DFT results

crystal, case, functional, remark, result
"(-111) surface of monoclinic HfO2, originally clean, then F-substituted (O replaced by 2 F, 1.5 per nm²)", "recoil ejection of HfF from the surface, collective outward surface-normal recoil of 25.41 eV on HfF with its co-shared ligands, 6 Hf-O and 1 F-Hf substrate bonds, Hf 1.93 Å below the highest atom, 1.31 nm² cell, 0 K, one trajectory, ejecta = kicked atoms and ligands that came along, less those that separated", r2SCAN molecular dynamics, -, rise of the departing fragment (at 90.25 fs) 3.52 Å; rise of the departing fragment (at 108.13 fs) 4.01 Å; rise of the departing fragment (at 130.89 fs) 4.52 Å; rise of the departing fragment (at 155.18 fs) 5.04 Å; rise of the departing fragment (at 177.11 fs) 5.51 Å; rise of the departing fragment (at 205.31 fs) 6.04 Å
"rearranged form of amorphous Al2O3 with OH, then modified (OH replaced by F: 5.4 per nm²)", "recoil ejection of AlF from the surface, kick along the outward normal to the group AlF as a whole with ligands that it shared with its neighbours, which has 3 Al-O and 1 F-Al bonds to the surface and whose Al lies 2.24 Å below the highest atom, 1.11 nm² cell at 0 K, one trajectory after a recoil of 21.57 eV, the departing fragment being the kicked atoms with any ligands that hung on them, less any that have broken away", r2SCAN molecular dynamics, a learned potential made the glass, rise of the departing fragment (at 52.05 fs) 3.54 Å; rise of the departing fragment (at 75.19 fs) 4.03 Å
HCl-modified a-InGaZnO4 (7.7 HCl per nm² added to the bare surface), "recoil ejection of ZnCl from the surface, collective outward surface-normal recoil of 5.208 eV on ZnCl with its co-shared ligands, 1 Zn-O, 2 Zn-Cl and 1 Cl-Zn substrate bonds, Zn 0.91 Å below the highest atom, 1.16 nm² cell, 0 K, one trajectory, ejecta = kicked atoms and ligands that came along, less those that separated", r2SCAN molecular dynamics, "may be off, as the trajectory didn't conserve energy well; a learned potential made the glass", rise of the departing fragment (at 227.8 fs) 3.50 Å; rise of the departing fragment (at 284.8 fs) 4.00 Å
reconstructed amorphous SiO2 with OH, "recoil ejection of Si from the surface, kick along the outward normal to the Si atom and not to its ligands, which has 4 Si-O bonds to the surface or its ligands and lies 2.57 Å below the highest atom, 1.45 nm² cell at 0 K, one trajectory after a recoil of 29.8 eV, the departing fragment being the kicked atoms with any ligands that hung on them, less any that have broken away", r2SCAN molecular dynamics, a learned potential made the glass, rise of the departing fragment (at 54.65 fs) 3.50 Å; rise of the departing fragment (at 66.2 fs) 4.03 Å; rise of the departing fragment (at 78.05 fs) 4.54 Å; rise of the departing fragment (at 89.71 fs) 5.02 Å
surface formed when 13.5 Cl atoms per nm² are added to clean Si(100) with p(2×2) dimer buckling, "recoil ejection of SiCl3 from the surface, kick along the outward normal to the group SiCl3 as a whole, which has 1 Si-Si bond to the surface and whose Si lies 1.88 Å below the highest atom, 1.18 nm² cell at 0 K, one trajectory after a recoil of 3.445 eV, the departing fragment being the kicked atoms with any ligands that hung on them, less any that have broken away", r2SCAN molecular dynamics, "may be off, as the trajectory didn't conserve energy well", rise of the departing fragment (at 23.68 fs) 0.51 Å; rise of the departing fragment (at 51.5 fs) 1.04 Å; rise of the departing fragment (at 83.3 fs) 1.53 Å; rise of the departing fragment (at 131 fs) 2.02 Å; rise of the departing fragment (at 270.11 fs) 2.50 Å; rise of the departing fragment (at 373.45 fs) 3.01 Å